First-principles data

According to rigid-ion Morse (force field), B4 magnesia ((112̄0) in-plane biaxial strain of +3%) has an E_strained − E_unstrained of 8.504 meV/atom and an average in-plane stress (tensile positive) of 4.081 GPa.